Calculated properties

[r2SCAN] Ag2PtIrLa4 (P2/m): imaginary part of the dielectric constant due to interband transitions at 0.5 eV = 53, imaginary part of the dielectric constant due to interband transitions at 0.75 eV = 43, imaginary part of the dielectric constant due to interband transitions at 1 eV = 35, imaginary part of the dielectric constant due to interband transitions at 1.25 eV = 33, imaginary part of the dielectric constant due to interband transitions at 1.5 eV = 30, imaginary part of the dielectric constant due to interband transitions at 2 eV = 10